Simulation summary

According to r2SCAN+rVV10, a Sn atom (in C6H18N3Sn; bonded to 3 N, and to Ge of the surface) of the adsorbed product of the step Ge-H* + Sn(NMe2)4 → Ge-Sn(NMe2)3* + HNMe2 on Ge(100)-(2×1) with two H atoms per dimer, one at each end (0.78 nm⁻² coverage) (remark: the product may have lower forms) has a d_min(Sn–N) of 2.03 angstrom, a longest Sn–N bond of 2.05 angstrom, a Sn(adsorbate)-Ge(surface) bond distance of 2.62 angstrom and a vertical distance above the highest heavy atom of the adsorbate-free surface of 2.5 angstrom. According to r2SCAN+rVV10, a Sn atom (bonded to 4 N, and to N of the surface) of intact adsorbed Sn(NMe2)4 on bare, unpassivated (101̄0) GaN (1.01 nm⁻² coverage) has a d_min(Sn–N) of 2.03 angstrom, a longest Sn–N bond of 2.39 angstrom, a Sn(adsorbate)-N(surface) bond distance of 2.12 angstrom and a vertical distance above the highest heavy atom of the adsorbate-free surface of 2.2 angstrom.